{"compound": "hexafluorobutadiene adsorbed on amorphous SiO2 with 4.1 Si-CH3 per nm²", "system": "coverage 0.69 per nm², intact", "method": "ωB97M-V//r2SCAN+rVV10", "remark": "not checked against measurements; one small patch, and a learned potential made the glass; at best metastable, as a reacted form is lower in r2SCAN+rVV10", "adsorption energy (negative if bound) [eV]": -0.69}
{"compound": "amorphous InGaZnO4 (cooled at 270 K/ps)", "system": "O atom (bonded to 2 In and 2 Zn; 2.96 Å from the defect) at interstitial H (charge +1; as a hydroxyl; nearest metals Zn at 2.4 Å, Zn at 2.5 Å, Zn at 2.6 Å, Ga at 2.6 Å and In at 2.6 Å)", "method": "HSE06 on r2SCAN geometries", "remark": "such values missed their lab check; a learned potential made the glass", "NQCC C_Q for ¹⁷O [MHz]": -2.18}
{"compound": "4H-SiC", "space_group": "P63mc", "system": "Co on Si's site, in its lowest form at each charge", "method": "HSEsol", "remark": "not checked against measurements", "lowest principal value of the defect elastic dipole, q = -2, Fermi energy at the valence-band maximum (expansion positive) [eV]": 4.4, "middle principal elastic dipole moment at charge -2, Fermi level at VBM (sign convention: positive expands the crystal) [eV]": 4.4, "largest principal value of the elastic dipole tensor in charge state -2 with the Fermi level at the VBM (positive for lattice expansion) [eV]": 13.0}
{"compound": "cubic diamond (carbon)", "system": "Gd(C), μi = μi(pure element) for every species", "method": "r2SCAN with HSE06 band edges", "remark": "not converged with the cell's size; the guest's 4f shell is frozen; not checked against measurements", "defect formation enthalpy with the Fermi energy at midgap [eV]": 17.39, "equilibrium charge state for a mid-gap Fermi level [e]": -1}
{"compound": "H₂SO₄-promoted aqueous-phase hydrolysis of the Si-O linkage in the Si(OH)F₂-OSiH₃ cluster representing SiO₂", "system": "associative mechanism, 3 additional explicit waters, preformed etchant complex at 1 mol/L", "method": "r2SCAN-D4/SMD//B3LYP-D4", "remark": "this method missed its lab check; the change with temperature is unreliable", "log10 k (Eyring, per bond, k in s⁻¹, 80 °C, 1 M preassociated etchant)": 3.9, "log10 k (Eyring, per bond, k in s⁻¹, 160 °C, 1 M preassociated etchant)": 3.7}
{"compound": "CH2CHCHCHO adsorbed on Ru(0001)", "method": "r2SCAN+rVV10//rev-vdW-DF2", "remark": "the same calculation in rev-vdW-DF2 missed its lab check", "E_f [CH₄(g)/H₂O(g)/H₂(g) reference] [eV]": 3.06}
{"compound": "GaEt3 adsorbed on Si(111), with one H on each top Si atom", "system": "adsorbed without dissociation, 0.87/nm²", "method": "r2SCAN+rVV10", "remark": "not checked against measurements", "adsorption energy (negative if bound) [eV]": -0.53}
{"compound": "an adlayer of SiF on Si-terminated C54-TiSi2(111)", "system": "1.36 nm² cell", "method": "r2SCAN+rVV10//rev-vdW-DF2", "remark": "not checked against measurements; at best metastable in rev-vdW-DF2", "E_f/adsorbate (mean) at 5.9 per nm², gas references HF, SiH₄ and H₂ [eV]": -1.50}